Calculated properties

Formula	Space group	System	Method	Remark	Result
InGa$_2$Sb$_3$	Cmc2$_1$, #36	-	HISS	-	calculated minimum direct band gap 0.753 eV; harmonic average of the effective mass of holes over crystal directions 0.108 m₀
AuAsTe	C2/m	(001) surface, 6.6 Å film	PBEsol	doubtful: the gap is so narrow that the bands may be crossed or inverted	calculated minimum direct band gap 0.986 eV